At the DFT-r2SCAN level, monoclinic In4Ga3P3As4 (Cm, #8) shows a cell parameter a of 7.141 Å, a length of lattice vector b of 4.123 Å and a lattice constant c of 23.77 Å.
At the DFT-r2SCAN level, Mn substituting for Ti in cubic MgTiFe4 (F-43m, #216) (substituted fraction x = 1/4) (remark: doubtful) shows a cell parameter a of 6.904 Å, a ⟨dNN⟩ (dopant site, 16-fold coordination) of 2.885 Å and a per-atom volume change ΔV/V0 of 0.689 %.